DFT results

DD-RSH-CAM gives Li<sub>i</sub> in Aurivillius-phase SrBi<sub>2</sub>Ta<sub>2</sub>O<sub>9</sub> (space group Cmc2<sub>1</sub>) (remark: a lower state may be missing; this method missed its lab check) a maximum stable charge state, q<sub>max</sub> of 1 e and a lower limit of the stable charge states of 0.00 e.
r²SCAN with HSE06 band edges predicts that Fe<sub>i</sub> in WO<sub>3</sub> (space group P2<sub>1</sub>/c) (remark: a lower state may be missing; a further charge may be stable) has a maximum stable charge state, q<sub>max</sub> of 5 e and a lower limit of the stable charge states of 1 e.
r²SCAN with HSE06 band edges gives I on As's site in luzonite Ga3AlAs4 (space group P-43m) (an ordered alloy) (remark: a further charge may be stable) a maximum stable charge state, q<sub>max</sub> of 2 e and a lower limit of the stable charge states of 0.00 e.
r²SCAN with HSE06 band edges gives Ba<sub>Al</sub> in Ga<sub>7</sub>AlAs<sub>8</sub> (space group F-43m) (an ordered alloy) (remark: this method missed its lab check) a maximum stable charge state, q<sub>max</sub> of 1 e and a lower limit of the stable charge states of -1 e.
r²SCAN+rVV10 with HSE06 band edges gives Co<sub>Cd</sub> in Mg<sub>3</sub>CdTe<sub>4</sub> (space group P-43m) (an ordered alloy) (remark: a charge may not be stable; this method missed its lab check) a maximum stable charge state, q<sub>max</sub> of 1 e.
HSE06 predicts that Ba<sub>B</sub> in zinc-blende BP (space group F-43m) (remark: a charge may not be stable; a further charge may be stable; not checked against measurements) has a maximum stable charge state, q<sub>max</sub> of 1 e.
r²SCAN with HSE06 band edges predicts that Au<sub>Si</sub> in zircon-type HfSiO<sub>4</sub> has a maximum stable charge state, q<sub>max</sub> of 1 e and a lower limit of the stable charge states of -3 e.
DD-RSH-CAM predicts that Mn<sub>i</sub> in c-BN (remark: a lower state may be missing; a further charge may be stable; this method missed its lab check) has a maximum stable charge state, q<sub>max</sub> of 2 e and a lower limit of the stable charge states of -1 e.
r²SCAN with HSE06 band edges predicts that Re on Al's site in InAl3As4 (space group P-43m) (an ordered alloy) has a maximum stable charge state, q<sub>max</sub> of 2 e and a lower limit of the stable charge states of -1 e.
HSE06 predicts that Cr<sub>i</sub> in orthorhombic Sb<sub>2</sub>Se<sub>3</sub> (space group Pnma) (remark: a lower state may be missing; a further charge may be stable; this method missed its lab check) has a maximum stable charge state, q<sub>max</sub> of 3 e.
r²SCAN+rVV10 with HSE06 band edges predicts that Pb on Sb's site in stibnite Sb2S3 (space group Pnma) (on the 4c site with 6 S neighbours at a mean 2.84 Å) (remark: this method missed its lab check) has a maximum stable charge state, q<sub>max</sub> of 1 e and a lower limit of the stable charge states of -1 e.
HSE06 predicts that Mn<sub>In</sub> in InSb (remark: a further charge may be stable; this method missed its lab check) has a maximum stable charge state, q<sub>max</sub> of 0.00 e and a lower limit of the stable charge states of -1 e.
HSE06 gives Mo<sub>i</sub> in MgZn<sub>7</sub>Se<sub>8</sub> (space group F-43m) (an ordered alloy) (remark: a lower state may be missing; a further charge may be stable; this method missed its lab check) a maximum stable charge state, q<sub>max</sub> of 3 e and a lower limit of the stable charge states of 0.00 e.
DD-RSH-CAM predicts that Bi on Se's site in Ge4Se3S (space group P-1) (an ordered alloy, on the 2i site with 3 Ge neighbours at a mean 2.57 Å) (remark: a charge may not be stable; this method missed its lab check) has a maximum stable charge state, q<sub>max</sub> of 1 e and a lower limit of the stable charge states of -1 e.
HSE06 gives interstitial P in MgZn3Se4 (space group P-43m) (an ordered alloy) (remark: a lower state may be missing; the guest may have taken a host atom's site; this method missed its lab check) a maximum stable charge state, q<sub>max</sub> of 3 e.
DD-RSH-CAM gives In<sub>Mg</sub> in MgZnSe<sub>2</sub> (space group P-4m2) (an ordered alloy) (remark: a lower state may be missing; a further charge may be stable; this method missed its lab check) a maximum stable charge state, q<sub>max</sub> of 1 e and a lower limit of the stable charge states of -1 e.
r²SCAN+rVV10 with HSE06 band edges predicts that Fe<sub>i</sub> in rhombohedral Sb<sub>2</sub>Te<sub>3</sub> (space group R-3m) (remark: a lower state may be missing; a further charge may be stable; a charge may not be stable; this method missed its lab check) has a maximum stable charge state, q<sub>max</sub> of 2 e.
HSE06 predicts that Rh on In's site in wurtzite InN (space group P63mc) (remark: this method missed its lab check) has a maximum stable charge state, q<sub>max</sub> of 2 e and a lower limit of the stable charge states of 0.00 e.
r²SCAN+rVV10 with HSE06 band edges gives Re<sub>Cd</sub> in wurtzite CdS a maximum stable charge state, q<sub>max</sub> of 3 e and a lower limit of the stable charge states of 0.00 e.
r²SCAN+rVV10 with HSE06 band edges gives Li<sub>i</sub> in hexagonal MoTe<sub>2</sub> (remark: a lower state may be missing) a maximum stable charge state, q<sub>max</sub> of 1 e and a lower limit of the stable charge states of 0.00 e.
r²SCAN+rVV10 with HSE06 band edges gives Zr<sub>Pb</sub> in rock-salt PbSe (remark: a further charge may be stable; this method missed its lab check) a maximum stable charge state, q<sub>max</sub> of 2 e and a lower limit of the stable charge states of 0.00 e.
HSE06 predicts that interstitial Ni in zinc-blende InAs (space group F-43m) (remark: a lower state may be missing; a further charge may be stable; this method missed its lab check) has a maximum stable charge state, q<sub>max</sub> of 1 e and a lower limit of the stable charge states of 0.00 e.
r²SCAN+rVV10 with HSE06 band edges gives As<sub>i</sub> in galena (PbS) (remark: a lower state may be missing; the guest may have taken a host atom's site; a charge may not be stable; a further charge may be stable; this method missed its lab check) a maximum stable charge state, q<sub>max</sub> of 3 e.
HSE06 predicts that interstitial Zn in rhombohedral LaAlO3 (space group R-3c) (remark: a lower state may be missing; a further charge may be stable; this method missed its lab check) has a maximum stable charge state, q<sub>max</sub> of 2 e.